Within PBEsol ΔSCF on r2SCAN geometries, Pb on the Hf site in monoclinic HfO<sub>2</sub> (charge 0, atom: Hf with 7 O at 2.04 to 2.25 Å, 3.5 Å from the defect) (remark: such values missed their lab check, which had only other elements; the frozen core may make Hf's shifts 10 to 20% too large) is found to have a core-level Hf 4f binding-energy shift (relative to the perfect crystal) of -0.08 eV.